Calculated properties

Q: What does HSEsol give for intermetallic ScPdNi4 [F-43m, #216]?
A: The computed band gap is 0.00 eV.

Task: estimate the DFT-r2SCAN result for the barium thallium arsenide BaTl2As2 [R-3m, #166] (remark: without LO-TO splitting).
Answer: highest zone-center phonon 157 cm⁻¹

Q: What does DFT-r2SCAN give for the nickel fluoride NiF3 [R-3c, #167] (on the lattice of PdF3)?
A: The magnetic moment is 0.25 μB per atom.

Task: estimate the DFT-HSE06 result for ordered Cs0.5K0.5HCl2 [I422, #97].
Answer: lattice constant a 7.245 Å, lattice constant c 8.650 Å, density 2.310 g/cm³ and mean distance to the nearest neighbour 2.040 Å

Task: estimate the DFT-PBEsol result for CeAu2Cd [Fm-3m] (remark: doubtful).
Answer: magnetic moment 0.11 μB per atom

Q: What does DFT-PBEsol give for intermetallic Ta2AuAl [P4/mmm, #123]?
A: The volume is 16.5 Å³ per atom.

Q: What does PET-OMAD-S (machine-learned potential) give for the zirconium arsenide Zr2As [I4/mmm, #139] (-2% uniaxial strain along [001])?
A: The energy relative to the unstrained cell is 4.951 meV/atom and the uniaxial stress, positive in tension is -4.265 GPa.

Q: What does DFT-r2SCAN give for Al5 Bi2 P1 Sb2 [R3m, #160] (-0.8% biaxial strain in the (0001) plane)?
A: The volume is 28.2 Å³ per atom.

Q: What does DFT-r2SCAN give for ordered Si0.5Sn0.5 [Fmmm, #69] (-0.8% biaxial strain in the (010) plane)?
A: The volume is 28.2 Å³ per atom.

Task: estimate the r2SCAN+rVV10 result for 1T-MnSe2 (+2.25% biaxial strain in the (0001) plane) (remark: doubtful; without LO-TO splitting).
Answer: highest zone-center phonon 280 cm⁻¹

Q: What does DFT-HSE06 give for intermetallic Hf2WAl3 [R-3m, #166]?
A: The bulk modulus is 154 GPa.

Task: estimate the r2SCAN+SOC result for the lanthanum yttrium bismuth antimonide La4Y4BiSb3 [I4mm, #107].
Answer: volume 31.7 Å³ per atom